* C10H16O5 (P1, no. 1), under an applied pressure of 1 GPa: rVV10 lowest optical phonon at the zone centre (negative if imaginary) 69.93 cm⁻¹
* MgS2Sc2Se2 (C2, no. 5): PBEsol lowest optical phonon at the zone centre (negative if imaginary) 69.32 cm⁻¹, mean electronic relative permittivity 5.313, long-wavelength refractive index (mean over directions) 2.305
* MnSe4TeZn4 (I-4, no. 82): PET-OMat-S (machine-learned potential) lowest optical phonon at the zone centre (negative if imaginary) 63.15 cm⁻¹
* AlCu2Nb (P4/mmm, no. 123): PET-OMat-S (machine-learned potential) lowest optical phonon at the zone centre (negative if imaginary) 148.8 cm⁻¹